First-principles data

1. Si2N2O (amorphous), reaction Si-N + H2 → Si-H + H-N of one molecule with one Si-N bond, lowest of all such bonds tested: r2SCAN+rVV10 (remark: this method missed its lab check on reaction energies; a learned potential made the glass) ΔrE relative to the infinitely separated molecule and glass, negative if exoergic -0.72 eV
2. Si-doped polar orthorhombic HfO2 (Pca2₁) with Si on 6.25% of cation sites, (111) epitaxial film, biaxial strain of -1%, alloy modelled by one Hf30Si2O64 SQS, spatially uniform switching via a tetragonal structure: r2SCAN (remark: the same calculation in r2SCAN+rVV10 missed its lab check; the tetragonal structure is distorted; real films switch at far lower fields) theoretical intrinsic coercivity from the steepest slope of the polarization-reversal path, forward 10.0 MV/cm, ideal coercive field from the steepest point of the switching energy profile, backward 9.8 MV/cm
3. Si(100)-(2×1), with one OH and one H on each dimer, and every OH on the same side of the row, C atom (in a molecule with no bond to the surface; bonded to 2 O and C) of intact adsorbed acetic acid, coverage 0.85 per nm²: r2SCAN on r2SCAN+rVV10 geometries (remark: at best metastable, as a reacted form is lower; less sure, as electrons probably drifted into a level that the hole pulls down; a charge-transfer final state, so the main line may lie higher) Bader charge on C in the core-hole state, including the charge of the hole 0.40 e, core-hole-induced increase in the adsorbate's Bader electron count (overestimates CT) 0.48
4. gas-phase dissociation Te(tBu)F⁺ → Te(tBu) + F⁺: ωB97M-V//ωB97X-D3(BJ) (remark: not checked against measurements) dissociation energy D_0 12.96 eV
5. bare Cu(111), reaction Zr(NMe2)4 → C8H23N4Zr* + H* (by C-H scission; Zr(NMe2)4 = tetrakis(dimethylamido)zirconium) at a full inhibitor layer of butanethiol (bound by BuSH → C4H9S* + ½ H2; 6.1 per nm²), 1.48 nm² cell: r2SCAN+rVV10 (remark: not checked against measurements; a surface atom is drawn up, over an unknown barrier; from a constrained structure, not a true saddle) transition-state level, with the zero of energy at the separated reactants 2.89 eV, ΔE‡ (from the adsorbed state) 3.35 eV, change in transition-state energy due to the inhibitor (inhibited − uninhibited, most favorable site on each) 4.10 eV
6. Ag (space group #225), (110) surface, slab t = 16.0 Å, (1×1) relaxed, layer spacing at cut d = 1.45 Å: r2SCAN work function Φ 4.05 eV [experiment: work function 4.52 eV (single crystal, (110) face, photoelectric)]
7. single Ti atom adsorbed on a free-standing β-arsenene monolayer: r2SCAN+rVV10 (remark: such values missed their lab check) (-1/0) defect level above the top of the valence band 1.82 eV, (-1/0) defect level below the bottom of the conduction band 0.10 eV, charge-state transition energy E(0/-1) on the absolute vacuum scale -3.85 eV
8. 4H-SiC, O_i center, polytype 4H, defect charge -2, defect conc. 1E20/cm3, excl. free-carrier scattering, directional avg.: HSE06 (partly with r2SCAN force constants) + T-matrix and Boltzmann transport (remark: the same calculation in r2SCAN missed its lab check on dopants that give free carriers; the defect's scattering is probably a little low) phonon thermal conductivity kph at room temperature for a Casimir length of 20 nm 27.0 W m-1 K-1, phonon thermal conductivity kph at room temperature for a Casimir length of 100 nm 63.7 W m-1 K-1, phonon thermal conductivity kph at room temperature for a Casimir length of 1000 nm 139 W m-1 K-1
9. the sublimation In2(C8H18As)2(Et)4(s) → In2(C8H18As)2(Et)4(g) (C8H18As has SMILES CC(C)(C)[As-]C(C)(C)C), molecular crystal, space group P2/c, 2 formula units per primitive cell: r2SCAN-D4//rev-vdW-DF2 (remark: the same calculation in rev-vdW-DF2 missed its lab check on differences between like compounds) E_sub (no ZPE or thermal corrections) 137.7 kJ/mol, sublimation enthalpy at 298 K from the static energy with a −2RT correction 132.7 kJ/mol, dispersion component (D4) of the static energy of sublimation 99.2 kJ/mol
10. a-SiO2 in the dried state (surface concentration of free OH: 1.4/nm²) with Si sites that are strained and exposed, reaction O-H* + Hf(NEtMe)4 → O-Hf(NEtMe)3* + HNEtMe (Hf(NEtMe)4 = tetrakis(ethylmethylamido)hafnium), cell footprint 1.45 nm², gas pressure set to 10 Pa: transition-state theory on HSE06-D3(BJ)//r2SCAN+rVV10 (remark: r2SCAN+rVV10 missed its lab check on sticking probabilities; no saddle was found; one patch of a glass that a learned potential made; the path is probably at a poor site; the slab has a lower form; with estimated vibrations) common logarithm of the net per-site reaction rate in s⁻¹ at 150 °C, competition from other reactions ignored -3.5, common logarithm of the net per-site reaction rate in s⁻¹ at 250 °C, competition from other reactions ignored -0.1, common logarithm of the net per-site reaction rate in s⁻¹ at 350 °C, competition from other reactions ignored 2.1, common logarithm of the net per-site reaction rate in s⁻¹ at 450 °C, competition from other reactions ignored 3.5
11. amorphous indium gallium zinc oxide with an atomic ratio of In:Ga:Zn = 3:2:1, O vacancy holding one H (charge 0; as H on metal; the missing O was bonded to 3 In; nearest metals In at 2.0 Å, In at 2.3 Å, In at 2.5 Å, In at 3.0 Å and In at 3.5 Å): HSE06 (remark: not checked against measurements; a learned potential made the glass; it may ionize in a larger cell) energy with respect to the mean of the two adjacent charge states (positive means this state is never stable) 0.76 eV
12. amorphous indium gallium zinc oxide with an atomic ratio of In:Ga:Zn = 1:3:6, Zn atom (neighbours O at 1.95, 2.02, 2.13 and 2.32 Å; H at 1.62 Å; nearest metal Ga at 2.76 Å; 1.62 Å from the defect) at an O vacancy holding one H (charge -1; as H on metal; the missing O was bonded to 2 Ga and 1 Zn; nearest metals Ga at 1.8 Å, Zn at 2.0 Å, Ga at 2.4 Å, Zn at 2.5 Å and Zn at 3.1 Å): r2SCAN (remark: not checked against measurements; a learned potential made the glass; it may ionize in a larger cell; metals trap two of the electrons, and in HSE06 such forms are almost never as stable as charge +1; without the cell's charged background, about 0.2 eV higher per unit of positive charge; with the core hole its sign may differ) initial-state Zn 1s core-level shift (CLS) from the mean Zn binding energy in the defect-free film 0.30 eV, change in the atom's initial-state Zn 1s binding energy on introducing the defect 0.20 eV
13. intermediate in the aqueous cleavage of the Si-Si bond of Si(SiH3)2(OH)-SiH3 (a cluster model of silicon) by HF with H3O⁺, 3 further explicit waters, etchant at 1 mol/L, its parts already together, associative path; at this point: adduct: B3LYP-D4/C-PCM Si–Si distance to the leaving group 2.439 Å, silicon–fluorine distance in the new bond 1.860 Å, new bond–leaving group bond angle 176 deg
14. amorphous HfO2 surface bearing 6.7 OH groups per nm², reaction O-H* + PCl3 → O-PCl2* + HCl, lateral cell area: 1.19 nm²: ωB97M-V//r2SCAN+rVV10 (remark: r2SCAN+rVV10 missed its lab check on barriers; one patch of a glass that a learned potential made; other bonds change too) ΔE‡ (from the adsorbed state) 0.72 eV, transition-state level, with the zero of energy at the separated reactants -0.15 eV
15. fluorinated β-Ga2O3(010), with 2.9 terminal F and 8.7 bridging F per nm², band of the Ga-F stretch of F bonded to Ga (4 modes per cell), 1.4 nm² cell: r2SCAN+rVV10 (remark: such values missed their lab check in r2SCAN+rVV10; noisy force constants) min. harmonic freq. in the band 674 1/cm, harmonic wavenumber of the highest mode in the band 683 1/cm, band position in the harmonic approximation with the electric vector perpendicular to the surface 683 1/cm, infrared absorption wavenumber (harmonic approx., in-plane field) 674 1/cm
16. near-interfacial V_O in an amorphous La2O3/SiO2 bilayer, both layers amorphous, 1.8 Å into the amorphous La2O3 from interface 1, total charge 0, reaction: the O vacancy + H2 → 2 H on its cations: r2SCAN+rVV10 (remark: one path at one site in one model; the products have a lower arrangement; a lower spin state wasn't relaxed; not checked against measurements) FS energy referenced to the separated reactants, neutral site and gas-phase H2 -2.32 eV